{"compound": "rhombohedral ordered In0.8Al0.2As0.4Sb0.6", "space_group": "R3m, no. 160", "method": "DFT-PBE", "lowest optical phonon frequency at Γ (imaginary shown as negative) [cm^-1]": 25.93}